DFT results

cubic Mn4Ir7Ge6(110) slab in Im-3m, cubic; DFT (r2SCAN); surface formation energy: 1.69 J m⁻²
Ag2ZnSnS4 in I-4, (101) surface; r2SCAN+rVV10; surface formation energy: 0.54 J m⁻²
hexagonal HoY3(20-21) slab in P63/mmc, hexagonal; DFT (r2SCAN); surface formation energy: 1.02 J m⁻²
tetragonal CaIrSi3(112) slab in I4mm, tetragonal; DFT (r2SCAN); surface formation energy: 1.25 J m⁻²
orthorhombic ZrFeCo(110) slab in Imma, orthorhombic; DFT (r2SCAN); surface formation energy: 2.39 J m⁻²
CrCl2F in Immm, (001) surface; r2SCAN+U+rVV10; surface formation energy: 0.12 J m⁻²
tetragonal BaLaCuO2(BO3) in P4bm, tetragonal, (100) face; DFT (r2SCAN); surface formation energy: 1.02 J m⁻²
NbMn2 Laves phase(11-22) slab; DFT (r2SCAN); surface formation energy: 2.28 J m⁻²